According to LDA on r2SCAN+rVV10 geometries, an MFM capacitor at V = 0 (film: Pca21 Hf0.5Zr0.5O2 (001), both electrodes: TiN (111) with Ti termination) (8 cation planes thick, ordered alloy, rock-salt TiN strained to fit the film, abrupt single-domain model, polarization counted from cubic fluorite, with Al in place of the metal of the electrode's first plane at its top interface) (remark: not checked against measurements) has an energy per unit area for upward polarization relative to downward of 0.19 J m⁻². According to PBEsol with a finer k-mesh on r2SCAN+rVV10 geometries, a shorted capacitor of wurtzite Al0.67Sc0.33N (0001) between Pt(111) electrodes (8 cation planes thick, ordered alloy with zigzag chains of the rarer cation, fcc Pt strained to fit the film, single domain, with In in place of all the outermost cations at its top interface) (remark: not checked against measurements; an interface reacted) has an energy per unit area for upward polarization relative to downward of -1.50 J m⁻².